Simulation summary

Formula	Space group	Case	Method	Theoretical band gap [eV]	experiment
CaCuAuSn2	P1	-	HSE06	0.00	-
gamma-WO3	-	-	PBEsol	1.46	band gap 2.7 eV (n-type)
Zr2SOH2Br2	Pm, No. 6	strained +3.6% in shear between [100] and [010]	optB88-vdW	2.31	-
Ni2PdPt2Fe2	C2/m, No. 12	[001] axis strained uniaxially by +0.5%	BEEF-vdW	0.00	-
Al3Co4Cr	P4/mmm, No. 123	-	LDA	0.00	-
Cu4Cd2SnSiS2Se6	Cm	+1% uniaxial strain along [001]	HSE06	1.22	-
Ti3STe5	P3m1, No. 156	+2% isotropic strain within the (0001) plane	HSE06+D3(BJ)	0.00	-
HgCu2SiSSe3	Cm, No. 8	-	mBJ	0.62	-
ZnSnSe2	-	2D sheet, under an in-plane biaxial strain of +2.4%	HSE06@PBE	1.64	-
Bi4Sb2Se3	P-3m1, No. 164	-	LDA	0.34	-
Hf4Si2CN	P-3m1, No. 164	-	LDA	0.00	-
ZnIr3V2	P4/mmm, No. 123	pressurized to 3 GPa	PBEsol	0.00	-